First-principles data

LDA gives β-NiMn ((001) in-plane biaxial strain of -1%) a net moment of 2.16 μB/atom.
r2SCAN gives MoFe2B4 (space group Immm, No. 71) (-1.5% strain along [010], no Poisson relaxation) a net moment of 0.28 μB/atom.
HSE06@PBE predicts that cubic dipotassium hexabromorhenate (space group Fm-3m, No. 225) ((111) in-plane biaxial strain of -1%) (remark: not the ground state) has a net moment of 0.33 μB/atom.
HSE06 gives nickel phosphorus triselenide (NiPSe3) (space group R3, No. 146) ((0001) in-plane biaxial strain of +1.5%) a net moment of 0.00 μB/atom.
HSE06 predicts that cupric selenate (CuSeO4) (space group Cmcm, No. 63) has a net moment of 0.17 μB/atom.
r2SCAN gives RbTiOSe (space group Pmm2, No. 25) a net moment of 0.25 μB/atom.
r2SCAN gives FeCoNi2 (space group P-3m1) a net moment of 1.52 μB/atom.
r2SCAN gives Co2CuSn (space group F-43m) (at 1.5 GPa) a net moment of 0.77 μB/atom.
PBE gives MnFe2CoNi8 (space group P4/mmm, No. 123) a net moment of 1.28 μB/atom.
PBEsol gives B2 FeCo (space group Pm-3m) a net moment of 2.23 μB/atom. As measured, it has a saturation moment per atom of 2.35 μB (CuZn type, 0 K, ordered state).
PBE predicts that CoCu2 (space group P-3m1, No. 164) has a net moment of 0.47 μB/atom.
AM05 gives HgMnSSe (space group R3m, No. 160) (lattice fixed to that of CdMnSSe) a net moment of 1.03 μB/atom.